First-principles data

With DD-PBE0 on HSE06 geometries, we obtain for the Ga_Al-O_N associate in wurtzite aluminum nitride (charge 0, spin 1/2, about Cs symmetry, nucleus: Al with 4 N at 1.87 to 1.90 Å, 6.27 Å from the atom with the most spin, mean of 2 alike) (remark: this charge is never the stable one; rough, as it's sensitive to the k-mesh; the isotropic part lacks core polarization) a ²⁷Al isotropic hyperfine coupling constant of 7.84 MHz and a ²⁷Al dipolar hyperfine coupling b (A_∥ = a_iso + 2b) of -0.13 MHz.

With PBEsol on HSE06 geometries, we obtain for F on O's site next to Zr on Al's site in α-Al2O3 in R-3c (charge +1, spin 1/2, about C1 symmetry, nucleus: Al with 6 O at 1.84 to 2.00 Å, 3.56 Å from the atom with the most spin) (remark: the isotropic part lacks core polarization) a ²⁷Al isotropic hyperfine coupling constant of 24.4 MHz and a ²⁷Al dipolar hyperfine coupling b (A_∥ = a_iso + 2b) of 1.25 MHz.